Calculated properties

When a surface Si atom (bonded to 3 O, and to Br of the adsorbate; 1.1 Å below the adsorbate-free surface's top heavy atom) beside reacted HfBr4 (split into Br3Hf (on O and Si) and Br (on Si)) on dried amorphous SiO2, with strained, exposed Si and 1.4 free OH per nm² (coverage 0.69 per nm²) is calculated with r²SCAN ΔSCF on r²SCAN+rVV10 geometries (remark: its lab check passed, but had no case like this; one small patch, and a learned potential made the glass; the surface is metastable, as it has a lower form; other products may be lower), the Si 2p3/2 binding energy (referenced to the vacuum level of the adsorbate-free surface, calibrated to one measured line) is 108.45 eV, the Si 2p3/2 core-level shift with respect to the substrate line is -0.36 eV, the initial-state contribution to the substrate-referenced silicon 2p3/2 binding-energy shift is -0.02 eV and the final-state contribution to the Si 2p3/2 core-level shift relative to the substrate peak is -0.34 eV.

When a Zn atom (bonded to 4 O; 2.96 Å from the defect) at interstitial H (charge -1; as H on metal; nearest metals Zn at 1.6 Å, Zn at 1.9 Å, In at 2.9 Å, Zn at 3.0 Å and Zn at 3.0 Å) in amorphous indium-zinc oxide (1:3 In:Zn) is calculated with DFT (r2SCAN) (remark: such values missed their lab check; a learned potential made the glass; usually not the lowest form at this charge), the nuclear quadrupole coupling constant C_Q of ⁶⁷Zn is -22.4 MHz and the electric-field-gradient (EFG) asymmetry η is 0.75.

We ran r²SCAN+rVV10 on a hexagonal wurtzite Al₀.₆₇Sc₀.₃₃N(0001) slab between the Ti-terminated (111) surfaces of two TiN electrodes shorted together (8 cation planes thick, ordered alloy with zigzag chains of the rarer cation, rock-salt TiN strained to fit the film, abrupt single-domain model, with 1/3 N removed for each outermost cation at its top interface, polarized toward the top interface, planes counted from the interface that the polarization points away from) (remark: not checked against measurements; the electrode is strained by up to 5.6%) and found that its DOS at the Fermi level in cation layer 1 is 0.050 per eV per cation, its DOS at the Fermi level in cation layer 2 is 0.0074 per eV per cation, its DOS at the Fermi level in cation layer 3 is 0.00082 per eV per cation, its DOS at the Fermi level in cation layer 4 is 0.00014 per eV per cation, its DOS at the Fermi level in cation layer 5 is 0.00037 per eV per cation and its DOS at the Fermi level in cation layer 6 is 0.0013 per eV per cation.

We ran ωB97M-V//ωB97X-D3(BJ) on the gas-phase dissociation AlH2(NH2) → AlH2 + NH2 (remark: not checked against measurements) and found that its bond dissociation energy at 0 K is 4.73 eV.

We ran HSE06+rVV10 on r²SCAN+rVV10 geometries on Au adatom on free-standing 1L 1H-WS₂ with one V_W point defect (remark: the same calculation in r2SCAN+rVV10 missed its lab check; may not be converged) and found that its energy at the top of the pass-through barrier, relative to the atom far from the sheet is -3.75 eV and its transition-state energy of through-layer migration, adatom on the pristine layer as reference is -3.02 eV.

When the gas-phase dissociation InMe3(PH3) → InMe2(PH3) + CH3 is calculated with PBE0-D3(BJ)//ωB97X-D3(BJ) (remark: not checked against measurements), the bond dissociation energy at 0 K is 2.65 eV.

When the reaction Hf(hfac)* + F* + Hhfac(g) → Hf(hfac)2* + HF(g) at a top Hf atom (originally bonded to 6 F) on (100) HfF₄ surface (cell area 1.52 nm²) is calculated with HSE06-D3(BJ)//r²SCAN+rVV10 (remark: not checked against measurements; a state may be metastable; crowded by its periodic images), the reaction energy of ligand uptake is 0.13 eV.

When *MoCl₂ + *H → *MoCl + *HCl on Mo(111) is calculated with r²SCAN+rVV10//rev-vdW-DF2 (remark: the same calculation in rev-vdW-DF2 missed its lab check; only an estimate, as no saddle converged; a reactant or product has no intact minimum), the reaction barrier referenced to the separately adsorbed reactants is 3.48 eV.

We ran r²SCAN on r²SCAN+rVV10 geometries on an O atom (in CO; bonded to C) of reacted W(CO)6 (split into C5O5W (on Cu) and CO (on Cu)) on bare Cu(111) (coverage 1.14 per nm²) (remark: other products may be lower) and found that its Bader charge on O in the ground state is -1.07 e, its atoms-in-molecules (AIM) charge on O with the core vacancy present and its charge counted is -0.73 e and its increase in the adsorbate's Bader electron population with the core hole (an overestimate of the charge transfer) is 1.02.

We ran RPBE//rev-vdW-DF2 on CO* on O-precovered Rh(111), 9.9 O nm⁻² (A = 1.01 nm²) (remark: the same calculation in rev-vdW-DF2 missed its lab check on clean surfaces; the layer rearranges into a higher form than its reference, and a lower one may exist; the search may have missed a lower arrangement of the layer) and found that its energy of adsorption (negative = exothermic) is -0.72 eV and its ΔΔE_ads vs. clean surface (positive = weaker binding) is 0.86 eV.

When the {100}-microfaceted close-packed step (A step) on the (111) surface of cobalt silicide (CoSi₂) (fluorite structure, unreconstructed, terrace ending in a whole Si-Co-Si layer, one layer high, from the vicinal (113) surface with terraces 5.4 Å wide, third lowest-energy edge termination in PBEsol at midway chemical potentials, whose least coordinated atom is Co with 4 neighbours, with 1 fewer Si atom per period than the crystal and its terraces would have, mean over the Si atoms with 9 neighbours within 2.76 Å) is calculated with DFT-PBEsol, the outward displacement from the bulk position normal to the vicinal surface is -0.03 Å and the mean bond strain with respect to the bulk crystal is -1.1 %.

We ran DFT-PBEsol on Ruddlesden-Popper Sr2TiO4 ((001) film at +3% biaxial strain, space group Aea2, the ideal Ruddlesden-Popper cell's axes a ≤ b) (remark: not checked against measurements; functionals give different space groups; the cell is polar, so this may be a frozen ferroelectric's response) and found that its ionic contribution to the polarization based on formal charges is 16.8 μC/cm2.

When the Si–H bond-breaking reaction of the model silicon cluster SiH(SiH₃)₂-H with water in the aqueous phase (3 additional explicit water molecules, pure water, direct pathway without an adduct, not the lowest path found) is calculated with DLPNO-CCSD(T)/CBS//B3LYP-D4 plus ωB97M-V/SMD solvation (remark: this method missed its lab check), the ΔG‡ at 25 °C (maximum rise in G from the reactants or any prior minimum) is 146.1 kJ/mol.

When an N atom (in C12H30HfN3; bonded to 2 C and Hf; one of 3 alike) of the adsorbed product of the step Si-H* + Hf(NEt2)4 → Si-Hf(NEt2)3* + HNEt2 on 2×1-reconstructed Si(100) slab with both atoms of every dimer singly H-terminated (surface concentration Γ = 0.85 nm⁻²) is calculated with PBEsol ΔSCF on r²SCAN+rVV10 geometries (remark: not checked against measurements; the product may have lower forms), the core-level N 1s binding-energy shift (relative to N bonded to 2 C and Hf in gaseous Hf(NEt2)4) is 0.14 eV.

When the Ar–Ca pair (neutral atoms, isolated) (lowest-energy electronic solution found, vs. two non-interacting atoms) is calculated with scalar-relativistic MP2 (remark: not checked against measurements), the interatomic potential at 3 Å is 0.267 eV, the interatomic potential at 3.25 Å is 0.162 eV, the interatomic potential at 3.5 Å is 0.091 eV, the interatomic potential at 3.75 Å is 0.044 eV and the interatomic potential at 4 Å is 0.016 eV.

We ran DFT (r2SCAN) on an In atom (bonded to 4 O and 1 H; to 5 O without the defect; 1.79 Å from the defect) at an O vacancy holding two H (charge 0; as two H on metals; the missing O was bonded to 2 In and 2 Zn; nearest metals Zn at 1.9 Å, In at 2.2 Å, Zn at 2.5 Å, In at 2.5 Å and Zn at 3.0 Å) in amorphous In-Ga-Zn-O (In:Ga:Zn = 3:1:1) (remark: such values missed their lab check, which had only other elements; a learned potential made the glass) and found that its quadrupole coupling constant C_Q of ¹¹⁵In is 297 MHz and its electric-field-gradient (EFG) asymmetry η is 0.70.

We ran optB88-vdW//rev-vdW-DF2 on the reaction Ir(EtCp)(cod)* → Ir(cyclo[C(CHCH3)CHCHCHCH])(cod)* + H* on Ir(111) (cod: 1,5-cyclooctadiene) (remark: the same calculation in rev-vdW-DF2 missed its lab check) and found that its activation barrier relative to the adsorbed reactant is 0.67 eV and its transition-state energy referenced to the vapour-phase reactant is -0.79 eV.

We ran RPBE ΔSCF on r²SCAN+rVV10 geometries on a surface Ni atom (bonded to 5 Si, and to Ga of the adsorbate; 0.1 Å below the adsorbate-free surface's top heavy atom) beside intact adsorbed GaMe3 on clean (010)-oriented NiSi surface (Pnma convention, b shorter than a and c) (surface concentration Γ = 0.89 nm⁻²) (remark: its lab check passed, but had no case like this; the thin slab distorts; the surface is metastable, as it has a lower form; its calibration, in a metal, may not carry over; at best metastable, as a reacted form is lower) and found that its binding energy of the Ni 2p3/2 photoemission line (zero at the Fermi level, calibrated using one measured line) is 853.10 eV.

We ran RPBE on rescaled PBEsol geometries on a free-standing 3.05 nm thick (110) film of Pt (Fm-3m) (22 atomic layers, 300 K, current along [1-10]) (remark: not checked against measurements) and found that its ballistic conductance per width G/W at -0.2 eV relative to the Fermi level is 70.2 G₀/nm, its ballistic conductance per width G/W at -0.1 eV relative to the Fermi level is 74.3 G₀/nm, its ballistic conductance per width G/W at +0.1 eV relative to the Fermi level is 62.1 G₀/nm and its ballistic conductance per width G/W at +0.2 eV relative to the Fermi level is 52.1 G₀/nm.

When Al₀.₇₅Sc₀.₂₅N (wurtzite), La content 4.17% of cation sites (no applied stress, one SQS realization with cell contents Al₃₄Sc₁₂La₂N₄₈) is calculated with DFT (r2SCAN), the static dielectric constant perpendicular to c at fixed strain is 9.99 and the static k value along c at fixed strain is 13.02.

We ran r²SCAN+rVV10 on an unsupported 6-cation-layer ZrO₂ (100) slab cleaved from the antipolar Pbca phase (indexed with a = 10.1 Å, b = 5.3 Å, c = 5.1 Å, clean slab biaxially strained by -1.5%) (remark: the same calculation in HSE06 missed its lab check; the k-mesh can miss a band edge) and found that its ionisation energy from the bulk band edge (mean of both faces) is 7.64 eV.

We ran HSE06+rVV10 on r²SCAN+rVV10 geometries on an isolated Pt adatom on free-standing 1H-phase monolayer MoS₂ with one S vacancy in the top surface, strained biaxially by +2% (tensile) (relaxed adsorption geometry, approach from above, periodic sheet of 80 atoms) and found that its highest occupied level relative to vacuum on the atom side is -6.18 eV and its bottom empty electronic level, measured from the vacuum level on the side where the atom sits is -4.57 eV.

We ran DFT (r2SCAN) on regular O atom near the a-Al₂O₃/a-InGa₃Zn₂O₈ interface (0.8 Å into the amorphous InGa3Zn2O8 from interface 2, total charge +1, reaction: O-H → H on another O, sought towards the channel's middle) (remark: one path at one site in one model; an end point may not be fully relaxed; a higher saddle may be missing; the path dips below its start; the reactants have a lower arrangement; not checked against measurements) and found that its activation energy of the forward reaction is 0.21 eV.

We ran DFT (LDA) on the perovskite compound BaZrO₃ ((001) film at +2% biaxial strain, space group Fmmm, pseudocubic axes a ≤ b, single domain at 0 K and fixed strain) (remark: not checked against measurements; its symmetry isn't settled) and found that its large-signal out-of-plane permittivity over ±1 MV/cm is 40.6, its electric-field-induced polarisation normal to the film plane at 1 MV/cm is 3.50 μC/cm2 and its energy-storage density W at 1 MV/cm normal to the film is 1.74 J/cm³.